Simulation summary

[r²SCAN] LuBiAl2O6 (R3), tin-on-bismuth substitution (Sn_{Bi}), sublattice concentration 1/4: net spin moment of the cell = 1 μB, largest spin moment on one atom = 0.366 μB
[GGA-PBEsol] InGaCdO4 (R3m), neutral In vacancy, 28-atom cell: net spin moment of the cell = 3 μB, largest spin moment on one atom = 0.420 μB
[r2SCAN+D3(BJ)] Zr3S2Se4 (P-3m1), neutral Zr vacancy (next to 6 Se), 36-atom cell (remark: doubtful: the moment doesn't fit the electron count, so bands are partly filled on this k-mesh): net spin moment of the cell = 0.714 μB, largest spin moment on one atom = 0.105 μB
[r²SCAN] Al2AsSb (P3m1), neutral arsenic-on-aluminum antisite (As_{Al}) (site 6 of 6), 48-site supercell: net spin moment of the cell = 0.000 μB, largest spin moment on one atom = 0.000 μB
[GGA-PBEsol] Cd3Hg3S2Se4 (P3m1), antimony-on-selenium substitution (Sb_{Se}) (site 2 of 4), 25% Sb substitution (remark: doubtful): net spin moment of the cell = 0.111 μB, largest spin moment on one atom = 0.035 μB
[revTPSS] SnPtS2Se2 (P3m1), nitrogen-on-sulfur substitution (N_{S}) (next to 3 Pt), sublattice concentration 1/8: net spin moment of the cell = 1 μB, largest spin moment on one atom = 0.537 μB
[GGA-PBE] Ga2Al2P3As (Pmm2), neutral aluminum monovacancy (V_{Al}), 32-site supercell (remark: doubtful: the moment doesn't fit the electron count, so bands are partly filled on this k-mesh): net spin moment of the cell = 1.889 μB, largest spin moment on one atom = 0.168 μB
[WC] Cu4BN2Cl (P4/mmm), neutral boron monovacancy (V_{B}), 32-site supercell (remark: doubtful: the moment doesn't fit the electron count, so bands are partly filled on this k-mesh): net spin moment of the cell = 2.777 μB, largest spin moment on one atom = 0.638 μB
[GGA-PBE] AlGaO3 (R3c), neutral gallium monovacancy (V_{Ga}), 40-site supercell: net spin moment of the cell = 3 μB, largest spin moment on one atom = 0.423 μB
[PBEsol+D3(BJ)] NaCl-type CaSe, neutral lithium interstitial (Li_{i}), 32-site supercell (remark: doubtful): net spin moment of the cell = 0.297 μB, largest spin moment on one atom = 0.006 μB
[LDA] HfZr2SiO8 (I-4), neutral zirconium monovacancy (V_{Zr}) (4-fold site), 24-site supercell: net spin moment of the cell = 4 μB, largest spin moment on one atom = 0.568 μB
[GGA-PBEsol] MoO2Br2, chlorine-on-oxygen substitution (Cl_{O}) (site 2 of 2) in a sheet, 25% Cl substitution: net spin moment of the cell = 1 μB, largest spin moment on one atom = 0.253 μB
[GGA-PBE] AlP (Imm2), neutral aluminum monovacancy (V_{Al}), (110)-oriented, in-plane biaxial strain of -1%, supercell size 32 atoms (remark: doubtful: the moment doesn't fit the electron count, so bands are partly filled on this k-mesh): net spin moment of the cell = 1.889 μB, largest spin moment on one atom = 0.402 μB
[r²SCAN] AlN (F-43m), neutral hydrogen interstitial (H_{i}), 54-site supercell (remark: doubtful): net spin moment of the cell = 0.333 μB, largest spin moment on one atom = 0.002 μB
[GGA-PBEsol] Zr2SiGeO8 (I-4), neutral zirconium monovacancy (V_{Zr}) (site 2 of 2), 24-site supercell: net spin moment of the cell = 4 μB, largest spin moment on one atom = 0.595 μB
[GGA-PBEsol] 4H-ZnS, indium-on-zinc substitution (In_{Zn}) (site 1 of 2), sublattice concentration 1/16 (remark: doubtful: the moment doesn't fit the electron count, so bands are partly filled on this k-mesh): net spin moment of the cell = 0.669 μB, largest spin moment on one atom = 0.166 μB
[LDA] AlSe (P-6m2), phosphorus-on-selenium substitution (P_{Se}) (site 2 of 2), sublattice concentration 1/16 (remark: doubtful): net spin moment of the cell = 0.438 μB, largest spin moment on one atom = 0.097 μB
[r²SCAN] WMo3SeTe7 (P3m1), neutral Mo vacancy (site 1 of 3), 36-atom cell: net spin moment of the cell = 0.000 μB, largest spin moment on one atom = 0.000 μB
[GGA-PBEsol] GaAl3B2N6 (Cm), Sn substituting for Al (site 3 of 3), 1 in 9: net spin moment of the cell = 0.998 μB, largest spin moment on one atom = 0.196 μB
[r²SCAN] Pb5Se3Te2 (C2/m), neutral lead-on-tellurium antisite (Pb_{Te}), 30-site supercell (remark: doubtful: the moment doesn't fit the electron count, so bands are partly filled on this k-mesh): net spin moment of the cell = 1.583 μB, largest spin moment on one atom = 0.190 μB
[GGA-PBEsol] InGaZnO4 (R3m), mercury-on-gallium substitution (Hg_{Ga}), sublattice concentration 1/4 (remark: doubtful): net spin moment of the cell = 0.906 μB
[GGA-PBEsol] GeBi2Te4, titanium-on-bismuth substitution (Ti_{Bi}) (site 2 of 2) in a sheet, sublattice concentration 1/8 (remark: doubtful): net spin moment of the cell = 1 μB
[GGA-PBEsol] spinel MnRh2O4, neutral oxygen monovacancy (V_{O}), 28-site supercell: net spin moment of the cell = 0.000 μB, largest spin moment on one atom = 4.284 μB
[GGA-PBE] Cd2Zn3O5 (Cm), nitrogen-on-oxygen substitution (N_{O}) (site 2 of 5), sublattice concentration 1/15: net spin moment of the cell = 1.026 μB, largest spin moment on one atom = 0.413 μB
[SCAN] InGaAl2O6 (R3), neutral gallium monovacancy (V_{Ga}), 40-site supercell: net spin moment of the cell = 3 μB, largest spin moment on one atom = 0.484 μB
[r2SCAN+rVV10] Sn2BrI3 (P3m1), neutral tin monovacancy (V_{Sn}) (next to 6 I), 24-site supercell (remark: doubtful): net spin moment of the cell = 1.997 μB
[LDA] Ta2NbN3 (R32), neutral tantalum monovacancy (V_{Ta}), 24-site supercell (remark: doubtful): net spin moment of the cell = 0.229 μB, largest spin moment on one atom = 0.015 μB
[GGA-PBEsol] phenacite-type Ge3N4, carbon-on-nitrogen substitution (C_{N}) (site 1 of 2), 6.25% C substitution: net spin moment of the cell = 1 μB, largest spin moment on one atom = 0.243 μB
[LAK] InAl2P3 (Pmm2), neutral phosphorus monovacancy (V_{P}) (site 4 of 4), 24-site supercell (remark: doubtful): net spin moment of the cell = 0.497 μB, largest spin moment on one atom = 0.033 μB
[mBJ] NaGaSi2O6 clinopyroxene, antimony-on-silicon substitution (Sb_{Si}), 25% Sb substitution: net spin moment of the cell = 1 μB, largest spin moment on one atom = 0.253 μB
[GGA-PBE] GaAl2N3 (P63mc), neutral nitrogen monovacancy (V_{N}) (next to 1 Al and 3 Ga), 48-site supercell (remark: doubtful): net spin moment of the cell = 0.125 μB, largest spin moment on one atom = 0.006 μB
[r²SCAN] Cu2GaInO4 (P-3m1), neutral gallium monovacancy (V_{Ga}), 32-site supercell: net spin moment of the cell = 3 μB, largest spin moment on one atom = 0.240 μB